Task: estimate the r2SCAN+rVV10 result for an Cr adatom on monolayer 1H-MoS2 (free-standing, one S vacancy in the upper face) under 4% biaxial tension (relaxed adsorption geometry, approach from above).
Answer: atoms-in-molecules (AIM) charge on Cr 0.70 e, m_Hirshfeld(Cr) 4.14 Bohr magnetons, net spin moment 4 Bohr magnetons and minimum Cr–Mo separation 2.70 Å